Simulation summary

- gold sodium silver selenide Au<sub>2</sub>Na<sub>3</sub>Ag<sub>3</sub>Se<sub>4</sub> [#8]: GGA-PBE average nearest-neighbor distance at the 11-coordinate Au site 3.467 Å